amorphous In-Zn-O with In:Zn = 1:5, Zn atom (bonded to 4 O; 4.00 Å from the defect) at an O vacancy (charge +2; the missing O was bonded to 4 Zn; nearest metals Zn at 1.9 Å, Zn at 1.9 Å, Zn at 2.1 Å, Zn at 2.3 Å and Zn at 3.4 Å) | HSE06 on r²SCAN geometries (remark: such values missed their lab check; a learned potential made the glass; includes a lasting rearrangement of the glass) | ⁶⁷Zn quadrupole coupling constant (C_Q): 14.2 MHz
non-crystalline In2O3, In atom (bonded to 4 O; to 5 O without the defect; 3.34 Å from the defect) at two interstitial H from a split H2 (charge 0; as one H on metal and a hydroxyl; the metals nearest to either H are In at 1.7 Å, In at 2.7 Å, In at 2.8 Å, In at 2.9 Å and In at 3.2 Å) | HSE06 on r²SCAN geometries (remark: such values missed their lab check, which had only other elements; a learned potential made the glass; includes a lasting rearrangement of the glass) | indium-115 quadrupolar coupling C_Q: 313 MHz
SiO2(101) (α-cristobalite, 4.9 single silanols/nm²), band of the antisymmetric Hf-Cl stretch of Cl bonded to Hf (mixed with the skeletal bend at Si bonded to four O; 2 modes per cell) at the reacting site after the step Si-O-H* + HfCl4 → Si-O-HfCl3* + HCl (earlier: SiCl4 binds at O-H and loses Cl as HCl, then H2O replaces the grafted group's Cl with OH, releasing HCl (three times)), cell covering 1.6 square nanometres | r²SCAN+rVV10 (remark: the product may have lower forms; less sure, as it couples to atoms that were held) | portion of the band attributable to the stated motion: 46 %
gaseous GaMeEt, name: ethyl(methyl)gallium | binary-encounter-Bethe (BEB) theory on G0W0 levels//ωB97X-D3(BJ) (remark: not checked against measurements) | total EI cross section (50 eV): 12.6 Å² | total EI cross section (70 eV): 13.1 Å² | total EI cross section (100 eV): 12.7 Å² | total EI cross section (200 eV): 10.1 Å² | total EI cross section (500 eV): 6.06 Å² | total EI cross section (1000 eV): 3.76 Å²
antiparallel bilayer of CdI2-type ZnBr2 on PtSe2 midway between AbC AcB and AbC BaC stacking, registry given bottom first, anions in caps, strained to a shared lattice constant a | optB86b-vdW (remark: not checked against measurements; sensitive to the choice of valence shells) | stacking energy with respect to AbC AcB: 12.09 meV per unit cell | interlayer separation measured between the facing planes of atoms: 3.273 Å
grain-boundary diffusion of S along the (10-11)[1-210] symmetric tilt boundary of hcp Ru | RPBE (remark: the same calculation in r2SCAN missed its lab check) | relative energy of substitutional S, referenced to the most stable S state there: 0.00 eV | relative stability of the S_Ru–V_Ru pair (energy above the most stable S state there): 1.08 eV | energy difference between the S interstitial or interstitialcy and the most stable state of S there: 0.96 eV
Ni2Al3 in P-3m1, Mn migration by the vacancy mechanism, on Al's site, paired with a vacancy of Al, rich limits set by the pure elements or spontaneous vacancies, ignoring other compounds | PBEsol on r²SCAN geometries (remark: the same calculation in r2SCAN missed its lab check; an upper bound; diffusion in real samples may be far faster) | Ni-rich activation energy for diffusion via equilibrium vacancies: 2.79 eV | Al-rich activation energy for diffusion via equilibrium vacancies: 3.82 eV
Si dangling bond with three Si back-bonds in the near-interface region of Si(001) covered by Al2O3, 0.5 Å into the Si from interface 2, the lower (001) face of Si against Al2O3, total charge 0, reaction: among the atoms of Si-Cl + H2O, a step that breaks Si-Cl, Al-O and O-H and forms Si-O, Al-Cl and O-H | HISS (remark: one path at one site in one model; the products have a lower arrangement; not checked against measurements) | reaction energy: -0.54 eV
amorphous In-Ga-Zn oxide (In:Ga:Zn = 5:1:6), O atom (bonded to 1 In, 1 Ga and 2 Zn; 3.09 Å from the defect) at an O vacancy (charge +2; the missing O was bonded to 4 Zn; nearest metals Zn at 2.0 Å, Zn at 2.1 Å, Zn at 2.1 Å, Zn at 2.3 Å and Ga at 3.3 Å) | r2SCAN (remark: not checked against measurements; a learned potential made the glass; without the cell's charged background, about 0.2 eV higher per unit of positive charge; with the core hole its sign may differ) | O 1s XPS binding energy shift (initial-state approximation) referenced to the mean of all O sites in the defect-free film: 0.31 eV | initial-state ΔBE(O 1s) vs. the same atom without the defect: -0.14 eV
reaction MoO2(acac)2* → MoO(acac)2* + O* on Mo(321) precovered with 7.8 O per nm², 1.67 nm² cell, acac: acetylacetonate | rev-vdW-DF2 (remark: this method missed its lab check on clean surfaces' barriers; the barrier may be far too high, as the top wasn't joined to the reactant; no saddle, as the path falls straight to the products) | top of the proposed energy profile, referenced to the adsorbed reactant: 0.36 eV | E_max(proposed path) − E(gas-phase reactant): -3.19 eV
initially bare Cu(111) after adding 9.1 Cl per nm², one impact of a neutral 35 eV Ar atom, incidence 0° from the normal, target 0.1 Å from the centre of the widest open gap between the top atoms, straight path 0.09 Å from Cu located 0.5 Å below the top and 1.39 Å from Cu located 2.5 Å below the top, T_slab = 0 K | RPBE on r²SCAN geometries (remark: not checked against measurements; the adsorbed layer starts crowded, so much of this may come from its strain's release; collision chains can meet their periodic images in this cell; one trajectory, not a mean) | residual energy change ΔE (relaxed slab and departed species at rest minus unperturbed slab and free projectile): 1.06 eV
O-doped Si (Fd-3m, 3.9×10²⁰ cm⁻³, 0.781 at.% substitutional O), periodic impurities in the neutral charge state, lattice vectors from r2SCAN before doping, defect point group C2v, SOC off | TASK on r²SCAN geometries (remark: not checked against measurements) | computed centre of gravity of the impurity band in the band gap above the top of the valence band: 0.73 eV | computed lower edge of the in-gap impurity band relative to the VBM: 0.62 eV | computed upper edge of the dopant-induced band in the gap with respect to the valence-band maximum: 0.94 eV | occupancy of the in-gap impurity band: 0.0 % | degree of localisation on O of the impurity band in the gap: 2 % | total projected weight of the in-gap impurity states on O's neighbors: 48 %